{"formula": "IrBaAs2(111) slab", "sg": "C2/m, no. 12", "xc": "r²SCAN", "E_vac − E_F [eV]": 3.67}
{"formula": "Zr3Ru2OsB3", "sg": "P2/m", "case": "(110) surface", "xc": "r²SCAN", "E_vac − E_F [eV]": 3.43}